DFT results

* monoclinic YBe2B13 [#12]: r²SCAN E_f -0.13 eV atom⁻¹